First-principles data

[DFT (PBEsol)] SnPbSe2 (R-3m, #166): ΔEf = -0.5 eV per atom
[DFT (PBEsol)] chalcopyrite MgGeP2: ΔEf = -0.3 eV per atom
[PET-MAD-S 1.6 (machine-learned potential)] Al2SrSi2 (P-3m1, #164): ΔEf = -0.4 eV per atom
[PET-MAD-S 1.6 (machine-learned potential)] YPS4 (I-4, #82): ΔEf = -1.1 eV per atom
[PET-MAD-S 1.6 (machine-learned potential)] AlIn2N2Sb (I-4m2, #119): ΔEf = -0.3 eV per atom
[DFT (PBEsol)] AlCu2Ru (P-3m1, #164): ΔEf = 0.1 eV per atom
[BLYP] NiCuAl2 (P4/mmm): ΔEf = -0.4 eV per atom
[PET-OMAD-S (machine-learned potential)] ordered Sn0.375Ge0.625 (P-43m, #215): ΔEf = 0.0 eV per atom
[DFT (r2SCAN)] Ta2NbCN2 (Amm2): ΔEf = -1.0 eV per atom
[DFT (PBEsol)] AuLaGe (P63mc, #186): ΔEf = -0.9 eV per atom
[rev-vdW-DF2] VHf2N3 (P-3m1, #164) (remark: doubtful: it includes the strain energy of another functional's geometry): ΔEf = -1.8 eV per atom
[DFT (r2SCAN)] MgCu2-type Rh2Ba: ΔEf = -0.2 eV per atom
[PBE+D3(BJ)] CdSrSi (P-6m2, #187): ΔEf = -0.3 eV per atom
[rSCAN] Li2CuSb (P63/mmc) (remark: doubtful: it includes the strain energy of another functional's geometry): ΔEf = -0.5 eV per atom
[DFT-LDA] B8P7N (P3m1, #156) (remark: doubtful: it includes the strain energy of another functional's geometry): ΔEf = -0.4 eV per atom
[PET-OMat-S (machine-learned potential)] MoGeSi (P4/nmm, #129): ΔEf = -0.3 eV per atom
[optB88-vdW] Al6ScLi (Fm-3m, #225): ΔEf = -0.3 eV per atom
[WC] ordered AlAs0.25P0.75 (P-43m, #215) (remark: doubtful: it includes the strain energy of another functional's geometry): ΔEf = -0.6 eV per atom
[SCAN] CdMgGe2O6 (R3, #146) (remark: doubtful: it includes the strain energy of another functional's geometry): ΔEf = -2.0 eV per atom
[DFT (PBEsol)] GaBP2 (P3m1, #156): ΔEf = -0.1 eV per atom
[DFT (r2SCAN)] GaCaSiH (P3m1, #156): ΔEf = -0.4 eV per atom
[PBE+D3] AlIn2P3 (I-4m2, #119): ΔEf = -0.4 eV per atom
[DFT (r2SCAN)] TaZrC2 (P4/mmm, #123): ΔEf = -0.9 eV per atom
[TPSS] TiTaC (P3m1, #156) (remark: doubtful: it includes the strain energy of another functional's geometry): ΔEf = -0.7 eV per atom